DFT results

amorphous SiO2 surface with 4.1 OH groups per nm², band of the C-C stretch of CH3 bonded to C (mixed with the C-C stretch of CH2 bonded to C and Si; one mode per cell) at the reacting site after the step O-H* + Si(nPr)(OMe)3 → O-Si(nPr)(OMe)2* + MeOH, A_cell = 1.5 nm² / r2SCAN+rVV10 (remark: one small patch, and a learned potential made the glass; the product may have lower forms) / mean length of the stretching bonds: 1.523 Å / Cartesian force constant between the bond's two atoms (along the bond): 18.5 eV/Å² / share of the named motion in the band: 66 %